Simulation summary

ordered Ga<sub>0.875</sub>Al<sub>0.125</sub>Te<sub>0.25</sub>Se<sub>0.75</sub> (P3m1, trigonal), Cl dopant on a Se site (site 5 of 6), 1 out of 18 by HLE16 (remark: doubtful) → cell spin magnetic moment 0.278 μ_B, maximum site-projected spin moment 0.033 μ_B